Calculations on KSmTe2 (R-3m, #166) with r2SCAN yield a net spin moment of 1.25 Bohr magnetons per atom.

With HSE12s, we obtain for Sn2TiS2Se4 (P-3m1, #164) a calculated smallest valence-to-conduction band gap at the same k-point of 1.046 eV.

Calculations on Rb2GeF2Cl4 (I4/mmm) with LDA (remark: doubtful) yield a direction-averaged hole mass mh (harmonic mean) of 1.359 m_e.

Calculations on In2BiP (P-4m2, #115) with r2SCAN yield a frequency of the highest optical mode at Γ in the computed cell of 273.1 cm^-1 and a mixing enthalpy with respect to F-43m InP and F-43m InBi of 84.56 meV atom⁻¹.